First-principles data

formula; system; method; remark; ionization potential [eV]
lead(II) selenide; sheet; PW91; -; 4.53
ScAsSe₂Te; sheet; LDA; doubtful; 6.41
WSSe; sheet; PBE; doubtful; 5.03
GST124; sheet; HSEsol; doubtful; 5.34
InGaSe₂; sheet, +1% biaxial strain in its plane; PBE+D3(BJ); -; 5.56
PtS2; sheet; PBE; -; 6.36
Sb₂Se₂Te; sheet, +3% biaxial strain in its plane; rev-vdW-DF2; doubtful; 4.49
indium monotelluride; sheet; PBE; -; 4.96
SnS; sheet; HSE06@PBE; -; 4.72
hafnium diselenide; sheet; WC; -; 5.69
MnSSe; sheet; MS2; doubtful; 5.16
germanium dibromide; sheet; r²SCAN; -; 6.73
In4N3Cl3; sheet; LDA; doubtful; 5.81
SnSSe; sheet, +3% biaxial strain in its plane; PBE; doubtful; 6.36
PtSSe; sheet; PBE; doubtful; 6.34
BiSbS₃; sheet, +1.6% biaxial strain in its plane; r²SCAN; doubtful; 6.47
Bi2SeTe2; sheet; MS2; -; 5.48
cadmium(II) chloride; sheet, +0.8% biaxial strain in its plane; PBE; -; 8.18
indium monoselenide; sheet; r²SCAN+D4; -; 6.23
Ge₄NF₄Cl; sheet; LDA; doubtful; 5.49
Sn₂SO; sheet, -2% biaxial strain in its plane; PBE+D3(BJ); doubtful; 4.86
HSnPS₃; sheet; PBEsol; -; 5.77
Ge₄NH₄Cl; sheet; SCAN; doubtful; 4.82
molybdenum disulphide; sheet; HSE06; -; 6.40